Calculated properties

HSE gives Li2CuSb in F-43m, #216 (+2% biaxial strain in the (001) plane) a theoretical VBM–CBM gap of 0.84 eV.